| Crystal | Case | Theory | Remark | Result |
|---|---|---|---|---|
| amorphous 1:4:1 indium-gallium-zinc oxide | Ga atom (neighbours O at 1.95, 1.97, 2.02, 2.04 and 2.10 Å; H at 1.66 Å; nearest metal Zn at 2.74 Å; 1.66 Å from the defect) at interstitial H (charge -1; as H on metal; nearest metals Ga at 1.7 Å, Zn at 1.8 Å, Ga at 2.8 Å, Ga at 3.0 Å and Ga at 3.1 Å) | HSE06 on r²SCAN geometries | such values missed their lab check; a learned potential made the glass; usually not the lowest form at this charge | ⁷¹Ga NMR quadrupolar coupling parameter C_Q -16.6 MHz; ηQ 0.54 |
| am-Ga₂O₃ | Ga atom (bonded to 4 O; 3.38 Å from the defect) at interstitial H (charge -1; as a hydroxyl; nearest metals Ga at 2.3 Å, Ga at 2.3 Å, Ga at 2.4 Å, Ga at 2.5 Å and Ga at 2.9 Å) | LAK on r²SCAN geometries | such values missed their lab check; a learned potential made the glass; metals trap two of the electrons; includes a lasting rearrangement of the glass | ⁷¹Ga NMR quadrupolar coupling parameter C_Q -17.3 MHz |
| amorphous 3:1:1 indium-gallium-zinc oxide | Ga atom (bonded to 4 O at 1.82 to 1.98 Å), quenched sample no. 5, free of defects | DFT-r2SCAN | such values missed their lab check; a learned potential made the glass | ⁷¹Ga NMR quadrupolar coupling parameter C_Q 26.3 MHz; ηQ 0.77 |
| amorphous In-Ga-O with In:Ga = 1:2 | Ga atom (with a share of the trapped electrons; neighbours O at 1.78, 1.93 and 1.94 Å; nearest metal Ga at 2.39 Å; 2.5 Å from the defect) at an O vacancy holding one H (charge -1; as H on metal; the missing O was bonded to 3 Ga; nearest metals Ga at 1.9 Å, Ga at 2.2 Å, Ga at 2.5 Å, Ga at 2.5 Å and Ga at 2.9 Å) | DFT-r2SCAN | such values missed their lab check; a learned potential made the glass; metals trap two of the electrons, and in HSE06 such forms are almost never as stable as charge +1; includes a lasting rearrangement of the glass | ⁷¹Ga NMR quadrupolar coupling parameter C_Q -27.8 MHz; ηQ 0.08 |
| amorphous In-Ga-Zn oxide (In:Ga:Zn = 1:1:2) | Ga atom (bonded to 4 O; 2.86 Å from the defect) at interstitial H (charge +1; as a hydroxyl; nearest metals Zn at 2.4 Å, Zn at 2.6 Å, Zn at 2.8 Å, Ga at 2.9 Å and In at 3.0 Å) | HSE06 on r²SCAN geometries | such values missed their lab check; a learned potential made the glass; includes a lasting rearrangement of the glass | ⁷¹Ga NMR quadrupolar coupling parameter C_Q 15.9 MHz |
| amorphous 2:1:3 indium-gallium-zinc oxide | Ga atom (bonded to 5 O; 2.39 Å from the defect) at interstitial H (charge +1; as a hydroxyl; nearest metals Ga at 2.4 Å, In at 2.5 Å, Zn at 2.6 Å, Zn at 2.7 Å and In at 3.2 Å) | DFT-r2SCAN | such values missed their lab check; a learned potential made the glass; includes a lasting rearrangement of the glass | ⁷¹Ga NMR quadrupolar coupling parameter C_Q -9.5 MHz; ηQ 0.68 |
| amorphous In-Ga-Zn oxide (In:Ga:Zn = 1:2:1) | Ga atom (bonded to 4 O; to 5 O without the defect; 2.28 Å from the defect) at an O vacancy (charge 0; the missing O was bonded to 2 Ga and 1 Zn; nearest metals Zn at 1.6 Å, Ga at 1.7 Å, Ga at 2.3 Å, Ga at 2.8 Å and Zn at 3.7 Å) | HSE06 on r²SCAN geometries | such values missed their lab check; a learned potential made the glass | ⁷¹Ga NMR quadrupolar coupling parameter C_Q 22.5 MHz |
| amorphous Ga-Zn-O with Ga:Zn = 1:2 | Ga atom (bonded to 4 O; 3.62 Å from the defect) at interstitial H (charge +1; as a hydroxyl; nearest metals Ga at 2.4 Å, Zn at 2.5 Å, Zn at 2.5 Å, Zn at 2.7 Å and Zn at 2.7 Å) | DFT-r2SCAN | such values missed their lab check; a learned potential made the glass; includes a lasting rearrangement of the glass | ⁷¹Ga NMR quadrupolar coupling parameter C_Q -21.0 MHz; ηQ 0.43 |
| amorphous Ga-Zn-O with Ga:Zn = 2:1 | Ga atom (bonded to 4 O; 2.54 Å from the defect) at interstitial H (charge -1; as a hydroxyl; nearest metals Ga at 2.5 Å, Ga at 2.7 Å, Ga at 3.1 Å, Ga at 3.3 Å and Ga at 3.3 Å) | LAK on r²SCAN geometries | such values missed their lab check; a learned potential made the glass; metals trap two of the electrons; includes a lasting rearrangement of the glass | ⁷¹Ga NMR quadrupolar coupling parameter C_Q 29.9 MHz |
| amorphous 3:2:1 indium-gallium-zinc oxide | Ga atom (bonded to 4 O at 1.79 to 1.90 Å), quenched sample no. 7, free of defects | HSE06 on r²SCAN geometries | such values missed their lab check; a learned potential made the glass | ⁷¹Ga NMR quadrupolar coupling parameter C_Q -27.1 MHz |
| amorphous In-Ga-O with In:Ga = 1:5 | Ga atom (bonded to 5 O; 3.74 Å from the defect) at an O vacancy (charge +2; the missing O was bonded to 1 In and 2 Ga; nearest metals Ga at 1.7 Å, Ga at 2.3 Å, In at 2.5 Å, Ga at 3.0 Å and Ga at 3.2 Å) | LAK on r²SCAN geometries | such values missed their lab check; a learned potential made the glass | ⁷¹Ga NMR quadrupolar coupling parameter C_Q 15.8 MHz |
| amorphous Ga-Zn oxide (Ga:Zn = 5:1) | Ga atom (with a share of the trapped electrons; neighbours O at 1.86, 1.97 and 1.98 Å; nearest metal Ga at 2.51 Å; 1.26 Å from the defect) at an O vacancy (charge 0; the missing O was bonded to 3 Ga; nearest metals Ga at 1.3 Å, Ga at 1.4 Å, Ga at 3.0 Å, Ga at 3.2 Å and Ga at 3.5 Å) | LAK on r²SCAN geometries | such values missed their lab check; a learned potential made the glass; includes a lasting rearrangement of the glass | ⁷¹Ga NMR quadrupolar coupling parameter C_Q 31.0 MHz; ηQ 0.66 |
| amorphous 2:1:2 indium-gallium-zinc oxide | Ga atom (bonded to 4 O; 3.74 Å from the defect) at interstitial H (charge -1; as H on metal; nearest metals Zn at 1.7 Å, Zn at 1.7 Å, In at 3.2 Å, In at 3.2 Å and Zn at 3.5 Å) | HSE06 on r²SCAN geometries | such values missed their lab check; a learned potential made the glass; usually not the lowest form at this charge | ⁷¹Ga NMR quadrupolar coupling parameter C_Q 18.4 MHz |
| amorphous In-Ga-O with In:Ga = 1:1 | Ga atom (bonded to 4 O; 2.60 Å from the defect) at interstitial H (charge -1; as a hydroxyl; nearest metals Ga at 2.4 Å, Ga at 2.6 Å, Ga at 2.6 Å, In at 2.7 Å and In at 3.4 Å) | HSE06 on r²SCAN geometries | such values missed their lab check; a learned potential made the glass; metals trap two of the electrons, and in HSE06 such forms are almost never as stable as charge +1 | ⁷¹Ga NMR quadrupolar coupling parameter C_Q 21.6 MHz |
| amorphous Ga-Zn-O with Ga:Zn = 1:1 | Ga atom (bonded to 4 O; 3.61 Å from the defect) at an O vacancy (charge +2; the missing O was bonded to 2 Ga and 1 Zn; nearest metals Ga at 2.0 Å, Ga at 2.1 Å, Zn at 2.5 Å, Ga at 3.3 Å and Ga at 3.4 Å) | HSE06 on r²SCAN geometries | such values missed their lab check; a learned potential made the glass | ⁷¹Ga NMR quadrupolar coupling parameter C_Q 23.5 MHz |
| amorphous 2:3:1 indium-gallium-zinc oxide | Ga atom (bonded to 5 O; 3.65 Å from the defect) at an O vacancy holding two H (charge +2; as one H on metal and a hydroxyl; the missing O was bonded to 1 In, 2 Ga and 1 Zn; nearest metals Ga at 1.8 Å, Ga at 2.3 Å, In at 2.4 Å, Zn at 2.8 Å and Ga at 3.4 Å) | HSE06 on r²SCAN geometries | such values missed their lab check; a learned potential made the glass | ⁷¹Ga NMR quadrupolar coupling parameter C_Q 10.4 MHz |
| amorphous 1:1:4 indium-gallium-zinc oxide | Ga atom (neighbours O at 1.84, 1.85 and 1.87 Å; H at 1.64 Å; nearest metal Zn at 2.98 Å; 1.64 Å from the defect) at an O vacancy holding one H (charge +1; as H on metal; the missing O was bonded to 1 In, 1 Ga and 2 Zn; nearest metals Ga at 1.8 Å, Zn at 2.0 Å, In at 2.5 Å, Zn at 2.6 Å and Ga at 3.2 Å) | LAK on r²SCAN geometries | such values missed their lab check; a learned potential made the glass; the sign means little, as η is near 1 | ⁷¹Ga NMR quadrupolar coupling parameter C_Q -5.9 MHz; ηQ 0.93 |
| amorphous InGaZnO4 | Ga atom (bonded to 4 O; 2.92 Å from the defect) at an O vacancy (charge +2; the missing O was bonded to 2 Ga and 1 Zn; nearest metals Zn at 2.1 Å, Ga at 2.4 Å, Zn at 2.9 Å, Ga at 2.9 Å and In at 3.1 Å) | DFT-r2SCAN | such values missed their lab check; a learned potential made the glass | ⁷¹Ga NMR quadrupolar coupling parameter C_Q 18.2 MHz; ηQ 0.89 |
| amorphous In-Ga-Zn oxide (In:Ga:Zn = 1:3:2) | Ga atom (bonded to 4 O at 1.78 to 1.88 Å), defect-free, quenched sample 8 | DFT-r2SCAN | such values missed their lab check; a learned potential made the glass | ⁷¹Ga NMR quadrupolar coupling parameter C_Q -18.9 MHz; ηQ 0.48 |